DFT results

compound	space group	functional	result
(310)-oriented LuCuO₃ surface	Cmc2₁, orthorhombic	r2SCAN+U	ionisation energy 5.98 eV
W₂Te₃	P-31c, trigonal	r2SCAN+rVV10	V/N 27.2 Å³/atom